According to PBEsol on HSE06 geometries, a Fe–Ga defect pair (Fe_i–Ga_Si) in diamond cubic Si (charge +1, spin 2, about Cs symmetry, nucleus: Si with 4 Si at 2.35 to 2.36 Å, 4.8 Å from the atom with the most spin, mean of 2 alike) has a net unpaired spin inside the atomic Voronoi polyhedron of 0.034 electrons.
At the r²SCAN on HSE06 geometries level, Zn on Si's site in beta-Si3N4 in P63/m (charge 0, spin 1, about Cs symmetry, nucleus: Si with 4 N at 1.66 to 1.76 Å, 3.52 Å from the atom with the most spin, mean of 2 alike) shows a net unpaired spin inside the atomic Voronoi polyhedron of 0.001 electrons.
At the PBEsol on HSE06 geometries level, a substitutional Ag impurity at the Zn site (AgZn) in B4 ZnO (charge 0, spin 1/2, about C3v symmetry, nucleus: Ag with 4 O at 2.08 to 2.21 Å, part of the defect and with the most spin) shows a net unpaired spin inside the atomic Voronoi polyhedron of 0.340 electrons.
At the PBEsol on HSE06 geometries level, a vacancy–Al defect pair (VGa–AlGa) in hexagonal GaN (charge 0, spin 3/2, about Cs symmetry, nucleus: Ga with 4 N at 1.91 to 1.96 Å, 3.83 Å from the atom with the most spin, mean of 2 alike) shows a net unpaired spin inside the atomic Voronoi polyhedron of 0.000 electrons.
At the DD-PBE0 on HSE06 geometries level, a Ga-site vacancy (VGa) in zinc-blende GaP in No. 216 (charge -2, spin 1/2, about C3v symmetry, nucleus: Ga with 4 P at 2.36 to 2.37 Å, 4.5 Å from the atom with the most spin, mean of 3 alike) shows a net unpaired spin inside the atomic Voronoi polyhedron of -0.001 electrons.
At the DD-PBE0 on HSE06 geometries level, a silicon–carbon divacancy (VSi–VC) in beta-SiC (3C polytype, charge +1, spin 3/2, about C3v symmetry, nucleus: Si with 4 C at 1.84 to 1.89 Å, 1.84 Å from the atom with the most spin, mean of 6 alike) (remark: a state with opposed spins is lower; not HSE06's ground state) shows a net unpaired spin inside the atomic Voronoi polyhedron of 0.013 electrons.
According to PBEsol on HSE06 geometries, a Mg–B defect pair (MgSi–BSi) in low quartz (SiO2) (charge 0, spin 1/2, about C1 symmetry, nucleus: Si with 4 O at 1.57 to 1.66 Å, 4.27 Å from the atom with the most spin) has a net unpaired spin inside the atomic Voronoi polyhedron of 0.000 electrons.
At the PBEsol on HSE06 geometries level, a vacancy of Ge in zinc-blende SiGe in F-43m (an ordered alloy, charge -1, spin 1/2, about Cs symmetry, nucleus: Ge with 4 Si at 2.40 to 2.42 Å, 6.26 Å from the atom with the most spin) (remark: a lower, rearranged state exists; the state is in doubt; the ground state is unsure) shows a net unpaired spin inside the atomic Voronoi polyhedron of 0.014 electrons.